Calculated properties

compound & symmetry & functional & electron effective mass [m₀] \\
\hline
Mg$_{14}$MnFeO$_{16}$ & Pmmm, No. 47 & r2SCAN+U & 0.37 \\
RuOClF & Imm2, No. 44 & r2SCAN+rVV10 & 0.56 \\
GeAsP & P1, No. 1 & r2SCAN+rVV10 & 0.56 \\
Nb$_{2}$Ir$_{2}$InSb & I-42d, No. 122 & r²SCAN & 0.34 \\
C2H5N3S2 & P21 & r2SCAN+rVV10 & 4.50 \\
C18H12Br2F4N2 & P-1 & r2SCAN+rVV10 & 3.10 \\
orthorhombic basic lanthanum carbonate & P2$_{1}$2$_{1}$2$_{1}$, No. 19 & r²SCAN & 10.00 \\
C14H28N2O8 & P-1 & r2SCAN+rVV10 & 3.60 \\
La$_{2}$Pt$_{2}$O$_{7}$ & Fd-3m, No. 227 & r²SCAN & 1.20 \\
SrZnBr$_{4}$ & I4$_{1}$/a, No. 88 & r2SCAN+rVV10 & 0.35 \\
Ruddlesden–Popper BaLa$_{2}$In$_{2}$O$_{7}$ & - & r²SCAN & 0.43 \\
RbIrPbH$_{6}$ & P3m1, No. 156 & r²SCAN & 0.81 \\
RbSbSe2 & P-1 & r2SCAN+rVV10 & 0.70 \\
MnAl2H5 & I4mm & r²SCAN & 0.96 \\
Gd$_{4}$Po$_{3}$S$_{4}$ & C2/m, No. 12 & r2SCAN+rVV10 & 0.31 \\
C2H6PONSCl2 & No. 2 & r2SCAN+rVV10 & 1.90 \\
KMgVCl$_{6}$ & C2/c, No. 15 & r2SCAN+U+rVV10 & 12.00 \\
Nd$_{2}$Hf$_{2}$O$_{5}$S$_{2}$ & I4/mmm, No. 139 & r²SCAN & 0.56 \\
NaZnSbS$_{3}$ & P2$_{1}$/m, No. 11 & r2SCAN+rVV10 & 0.63 \\
NiMnO(BO$_{3}$) & Pc, No. 7 & r2SCAN+U & 8.00 \\
CsNbS$_{3}$ & P2$_{1}$/m, No. 11 & r2SCAN+rVV10 & 0.65 \\
LaNpO$_{2}$I$_{2}$ & P4mm, No. 99 & r2SCAN+rVV10 & 5.60 \\
Ba$_{2}$ScAlO$_{5}$ & Cm, No. 8 & r²SCAN & 0.80 \\
potassium pentafluorobismuthate(III) (K$_{2}$BiF$_{5}$) & Pnma, No. 62 & r²SCAN & 1.20 \\
LuAsO4 & I41/amd & r²SCAN & 0.44 \\
C4H6N2O & C2/c & r2SCAN+rVV10 & 6.20 \\
CsRbSnCl4 & I4mm & r2SCAN+rVV10 & 0.37 \\
Th$_{2}$NpN$_{5}$ & C2/c, No. 15 & r²SCAN & 15.00 \\
KLi$_{2}$BN$_{2}$ & I4/mmm, No. 139 & r²SCAN & 0.51 \\
tetragonal yttrium oxide fluoride & - & r²SCAN & 0.94 \\
potassium carbodiimide (K$_{2}$CN$_{2}$) & C2/m, No. 12 & r²SCAN & 0.71 \\
RbSb$_{2}$Cl$_{7}$ & P-1, No. 2 & r2SCAN+rVV10 & 1.40 \\